Simulation summary

compound, space group, system, theory, remark, result
Cs2RbFeF6, Fm-3m, -, r²SCAN, -, net spin moment 0.50 Bohr magnetons per atom
indium phosphate, I4_1/amd, "Sn atom occupying an In lattice site, 1 in every 6 substituted", BEEF-vdW, doubtful: it includes the strain energy of another functional's geometry, substitution energy E_sub 1.32 eV
LaCu4Ga, F-43m, "Ni substituting for Cu, 1 in 16", r²SCAN, -, substitution energy E_sub 0.12 eV
CaMg4Au2 (001), P4_2/mnm, 8.9 Å thick film, v2-sregTM, -, workfunction 3.60 eV
ordered In0.75Al0.25P (11-20), R-3m, 3.8 Å thick film, HSE, doubtful: it includes the strain energy of another functional's geometry, surface energy 0.45 J/m^2
silver aluminum sulfide (10-10), R-3m, 10.1 Å thick film, r²SCAN, -, surface energy 1.12 J/m^2
Li2ThBr6, P-31m, "2D sheet, 2-layer slab", HSE06+D3(BJ), -, theoretical Eg^dir 5.512 eV
Co2NiAg, P4/mmm, -, PBEsol+DMFT, -, highest long-lived on-site d-electron moment in the paramagnetic (PM) phase 1.576 Bohr magnetons; largest instantaneous d-shell moment m_inst 1.843 Bohr magnetons
PtIn2, -, "(101)-oriented slab, ≈11 Å thick, In → Cd substitution at the outermost In sites", r²SCAN, -, density of states within about 0.2 eV of the Fermi energy 0.482 states/eV per atom
ordered InTe0.25S0.75, Pm, -, WC, doubtful: it includes the strain energy of another functional's geometry, ΔEf -0.44 eV atom⁻¹
AgCu2, P3_112, -, EAM (force field), -, Voigt–Reuss–Hill shear modulus 37.68 GPa; aggregate Young's modulus Y (VRH) 103.6 GPa; c11 191.9 GPa; c12 112.2 GPa; c13 99.81 GPa; c33 235.4 GPa
LaTiSb2, P4/nmm, "(100) surface, 12.7 Å film", r²SCAN+SOC, -, surface energy 1.07 J/m^2